First-principles data

r2SCAN+D4 gives Hg3F2 (Fdd2, No. 43) a total magnetic moment per atom of 0.00 μ_B/atom.